{"compound": "orthorhombic SrRh2Si2 (strontium rhodium silicide)", "space_group": "Fddd, orthorhombic", "method": "DFT (r2SCAN)", "average net Bader charge per Sr atom [e]": 1.44, "average net Bader charge per Rh atom [e]": -1.28, "average net Bader charge per Si atom [e]": 0.55}
{"compound": "tetragonal ZnMnWO6 (zinc manganese tungsten oxide)", "space_group": "P42nm, tetragonal", "method": "r2SCAN+U", "average net Bader charge per Zn atom [e]": 1.45, "average net Bader charge per Mn atom [e]": 2.07, "average net Bader charge per W atom [e]": 3.22, "average net Bader charge per O atom [e]": -1.12}
{"compound": "tetragonal Cu-Au-Al compound Cu2Au4Al", "space_group": "I4/mmm, tetragonal", "method": "DFT (r2SCAN)", "average net Bader charge per Cu atom [e]": 0.33, "average net Bader charge per Au atom [e]": -0.65, "average net Bader charge per Al atom [e]": 1.95}
{"compound": "tetragonal SrAgGaGe2 (strontium silver gallium germanide)", "space_group": "I-4m2, tetragonal", "method": "DFT (r2SCAN)", "average net Bader charge per Sr atom [e]": 1.41, "average net Bader charge per Ag atom [e]": -0.32, "average net Bader charge per Ga atom [e]": 0.06, "average net Bader charge per Ge atom [e]": -0.58}